Within vdW-DF3-opt2, Pt<sub>4</sub>AlGa<sub>3</sub> (No. 229) (remark: doubtful: the cell and its end members may not have kept one structure) is found to have a ΔE<sub>mix</sub> vs. Pm-3m PtAl and Pm-3m PtGa of 13.16 meV per atom.